Computed values

## Mg<sub>6</sub>Ag<sub>2</sub>Ga (space group P-3m1), neutral antisite Ag on the Mg sublattice (next to 4 Ag, 3 Ga and 7 Mg), supercell size: 36 atoms
OFR2 results
DOS within ~0.4 eV of E<sub>F</sub>: 0.296 states/eV per atom